Simulation summary

With DFT-r2SCAN, we obtain for YBeAlSi2 [P3m1] a density of 3.20 g/cm³, an energy above competing phases of 123 meV/atom, a cohesive energy of 4.50 eV/atom and a states at Fermi level of 0.16 per eV per atom.